Calculated properties

[PET-OMat-S (machine-learned potential)] AgCrSeTe (space group R3m, #160): enthalpy of formation = -0.24 eV atom⁻¹